DFT results

With HSE, we obtain for indium-site iron in tetragonal ordered In0.5Al0.5P in P-4m2, #115 a distance from the Fe atom to its nearest neighbour, P (charge 0) of 2.39 Å, a displacement of the Fe atom from the lattice site (charge 0) of 0.00 Å, a distance from the Fe atom to its nearest neighbour, P (charge -1) of 2.42 Å and a displacement of the Fe atom from the lattice site (charge -1) of 0.01 Å.